At the rev-vdW-DF2 level, TiPtO₄ (C2/m) shows a closest interatomic contact involving platinum of 2.034 Å.
At the PET-OMat-S (machine-learned potential) level, Mn₅Al₆ (Immm) shows a G_VRH of 51.47 GPa, a Hill-averaged Young's modulus of 133.2 GPa, a ν_H of 0.294, an isotropic aggregate V_P of 6.078 km s⁻¹, a transverse sound velocity v_t of the polycrystalline aggregate of 3.284 km s⁻¹ and a θ_D from elastic constants of 454.9 K.